First-principles data

Crystal & Space group & Method & Hole effective mass along b [m0] & Hole eff. mass (a direction) [m0] & m*$_{h}$,∥c [m0] \\
\hline
SrMnO3 & C2221 & r²SCAN+U & 1.6 & 1.8 & 3.4 \\